First-principles data

At the r²SCAN level, Zr5Sn (Cmmm) shows a stiffness coefficient c11 of 131 GPa, a stiffness coefficient c12 of 70.5 GPa, a stiffness coefficient c13 of 98.8 GPa, a stiffness coefficient c22 of 136 GPa, a stiffness coefficient c23 of 74.0 GPa and a stiffness coefficient c33 of 132 GPa. At the r²SCAN level, CaLa3Ir2 (Ibam) shows a stiffness coefficient c44 of 7.9 GPa, a stiffness coefficient c55 of 2.1 GPa and a stiffness coefficient c66 of 10.9 GPa.